First-principles data

[r²SCAN+rVV10] Cu2BeGeTe4 (space group I-4): lattice contribution to the thermal conductivity along a at room temperature (Boltzmann transport, r2SCAN functional) = 12.92 W/mK, phonon thermal conductivity along b at room temperature from r²SCAN Boltzmann transport calculations = 12.92 W/mK, lattice thermal conductivity along [001] at room temperature obtained by solving the BTE with r2SCAN force constants = 11.86 W/mK, Λ50 at room temperature (phonon BTE, r2SCAN) = 169.0 nm, isotope-pure κph at room temperature, averaged over directions (BTE, r2SCAN) = 12.96 W/mK, four-phonon contribution to the total scattering rate of heat-carrying phonons at room temperature (BTE, r2SCAN) = 13.7 %
[DFT (r2SCAN)] La6Ge3N2 (space group I4/mmm) (remark: without scattering by electrons; metallic, and in good metals electrons carry most of the heat; the lattice part leaves out scattering by electrons, so may be too high): lattice contribution to the thermal conductivity along a at room temperature (Boltzmann transport, r2SCAN functional) = 1.78 W/mK, phonon thermal conductivity along b at room temperature from r²SCAN Boltzmann transport calculations = 1.78 W/mK, lattice thermal conductivity along [001] at room temperature obtained by solving the BTE with r2SCAN force constants = 1.15 W/mK, isotope-pure κph at room temperature, averaged over directions (BTE, r2SCAN) = 1.57 W/mK, lattice contribution to the thermal conductivity at room temperature, maximized over direction (Boltzmann equation, r2SCAN functional) = 1.78 W/mK
[r²SCAN+rVV10] ZnSnSbP (space group Cc): lattice contribution to the thermal conductivity along a at room temperature (Boltzmann transport, r2SCAN functional) = 13.42 W/mK, phonon thermal conductivity along b at room temperature from r²SCAN Boltzmann transport calculations = 13.16 W/mK, lattice thermal conductivity along [001] at room temperature obtained by solving the BTE with r2SCAN force constants = 13.51 W/mK, Λ50 at room temperature (phonon BTE, r2SCAN) = 180.2 nm, isotope-pure κph at room temperature, averaged over directions (BTE, r2SCAN) = 14.09 W/mK, four-phonon contribution to the total scattering rate of heat-carrying phonons at room temperature (BTE, r2SCAN) = 13.0 %
[r²SCAN+rVV10] CuHg2AlTe4 (space group Pmn2_1): lattice contribution to the thermal conductivity along a at room temperature (Boltzmann transport, r2SCAN functional) = 1.38 W/mK, phonon thermal conductivity along b at room temperature from r²SCAN Boltzmann transport calculations = 0.83 W/mK, lattice thermal conductivity along [001] at room temperature obtained by solving the BTE with r2SCAN force constants = 1.02 W/mK, Λ50 at room temperature (phonon BTE, r2SCAN) = 59.4 nm, isotope-pure κph at room temperature, averaged over directions (BTE, r2SCAN) = 1.08 W/mK, four-phonon contribution to the total scattering rate of heat-carrying phonons at room temperature (BTE, r2SCAN) = 25.5 %
[DFT (r2SCAN)] β-NaFeO2-type MgSiN2: lattice contribution to the thermal conductivity along a at room temperature (Boltzmann transport, r2SCAN functional) = 53.65 W/mK, phonon thermal conductivity along b at room temperature from r²SCAN Boltzmann transport calculations = 60.83 W/mK, lattice thermal conductivity along [001] at room temperature obtained by solving the BTE with r2SCAN force constants = 60.41 W/mK, Λ50 at room temperature (phonon BTE, r2SCAN) = 215.6 nm, isotope-pure κph at room temperature, averaged over directions (BTE, r2SCAN) = 61.00 W/mK, four-phonon contribution to the total scattering rate of heat-carrying phonons at room temperature (BTE, r2SCAN) = 2.1 % [measured: thermal conductivity = 23 W/(m K) (ceramic, 300 K)]
[DFT (r2SCAN)] Mg2Si (space group Fm-3m): lattice contribution to the thermal conductivity along a at room temperature (Boltzmann transport, r2SCAN functional) = 12.44 W/mK, phonon thermal conductivity along b at room temperature from r²SCAN Boltzmann transport calculations = 12.44 W/mK, lattice thermal conductivity along [001] at room temperature obtained by solving the BTE with r2SCAN force constants = 12.44 W/mK, Λ50 at room temperature (phonon BTE, r2SCAN) = 27.6 nm, isotope-pure κph at room temperature, averaged over directions (BTE, r2SCAN) = 13.53 W/mK, four-phonon contribution to the total scattering rate of heat-carrying phonons at room temperature (BTE, r2SCAN) = 8.0 % [measured: thermal conductivity = 7.9 W/(m K) (298 K, lattice part), thermal conductivity = 7.91 W/(m K)]
[DFT (r2SCAN)] AgAlTeS (space group Cc): lattice contribution to the thermal conductivity along a at room temperature (Boltzmann transport, r2SCAN functional) = 1.17 W/mK, phonon thermal conductivity along b at room temperature from r²SCAN Boltzmann transport calculations = 0.97 W/mK, lattice thermal conductivity along [001] at room temperature obtained by solving the BTE with r2SCAN force constants = 1.37 W/mK, Λ50 at room temperature (phonon BTE, r2SCAN) = 39.3 nm, isotope-pure κph at room temperature, averaged over directions (BTE, r2SCAN) = 1.15 W/mK, four-phonon contribution to the total scattering rate of heat-carrying phonons at room temperature (BTE, r2SCAN) = 21.5 %
[r²SCAN+rVV10] rock salt SrO (space group Fm-3m): lattice contribution to the thermal conductivity along a at room temperature (Boltzmann transport, r2SCAN functional) = 15.69 W/mK, phonon thermal conductivity along b at room temperature from r²SCAN Boltzmann transport calculations = 15.69 W/mK, lattice thermal conductivity along [001] at room temperature obtained by solving the BTE with r2SCAN force constants = 15.69 W/mK, Λ50 at room temperature (phonon BTE, r2SCAN) = 153.0 nm, isotope-pure κph at room temperature, averaged over directions (BTE, r2SCAN) = 15.75 W/mK, four-phonon contribution to the total scattering rate of heat-carrying phonons at room temperature (BTE, r2SCAN) = 12.5 % [measured: thermal conductivity = 0.12 W/(cm K) (rocksalt, 298 K), thermal conductivity = 5 W/(m K) (cubic, 293 K)]
[DFT (r2SCAN)] 2H delafossite AgAlO2: lattice contribution to the thermal conductivity along a at room temperature (Boltzmann transport, r2SCAN functional) = 44.73 W/mK, phonon thermal conductivity along b at room temperature from r²SCAN Boltzmann transport calculations = 44.73 W/mK, lattice thermal conductivity along [001] at room temperature obtained by solving the BTE with r2SCAN force constants = 39.30 W/mK, Λ50 at room temperature (phonon BTE, r2SCAN) = 44.6 nm, isotope-pure κph at room temperature, averaged over directions (BTE, r2SCAN) = 43.55 W/mK, four-phonon contribution to the total scattering rate of heat-carrying phonons at room temperature (BTE, r2SCAN) = 11.8 %
[DFT (r2SCAN)] CeHf7O16 (space group P1): lattice contribution to the thermal conductivity along a at room temperature (Boltzmann transport, r2SCAN functional) = 6.12 W/mK, phonon thermal conductivity along b at room temperature from r²SCAN Boltzmann transport calculations = 6.21 W/mK, lattice thermal conductivity along [001] at room temperature obtained by solving the BTE with r2SCAN force constants = 5.90 W/mK, Λ50 at room temperature (phonon BTE, r2SCAN) = 54.7 nm, isotope-pure κph at room temperature, averaged over directions (BTE, r2SCAN) = 5.91 W/mK, four-phonon contribution to the total scattering rate of heat-carrying phonons at room temperature (BTE, r2SCAN) = 3.5 %
[DFT (r2SCAN)] MgHg2CdTe4 (space group I-42m): lattice contribution to the thermal conductivity along a at room temperature (Boltzmann transport, r2SCAN functional) = 0.90 W/mK, phonon thermal conductivity along b at room temperature from r²SCAN Boltzmann transport calculations = 0.90 W/mK, lattice thermal conductivity along [001] at room temperature obtained by solving the BTE with r2SCAN force constants = 0.63 W/mK, Λ50 at room temperature (phonon BTE, r2SCAN) = 24.5 nm, isotope-pure κph at room temperature, averaged over directions (BTE, r2SCAN) = 0.81 W/mK, four-phonon contribution to the total scattering rate of heat-carrying phonons at room temperature (BTE, r2SCAN) = 32.6 %
[DFT (r2SCAN)] InTa3O9 (space group P2_1/m): lattice contribution to the thermal conductivity along a at room temperature (Boltzmann transport, r2SCAN functional) = 2.31 W/mK, phonon thermal conductivity along b at room temperature from r²SCAN Boltzmann transport calculations = 3.98 W/mK, lattice thermal conductivity along [001] at room temperature obtained by solving the BTE with r2SCAN force constants = 2.10 W/mK, Λ50 at room temperature (phonon BTE, r2SCAN) = 5.4 nm, isotope-pure κph at room temperature, averaged over directions (BTE, r2SCAN) = 2.79 W/mK, four-phonon contribution to the total scattering rate of heat-carrying phonons at room temperature (BTE, r2SCAN) = 15.9 %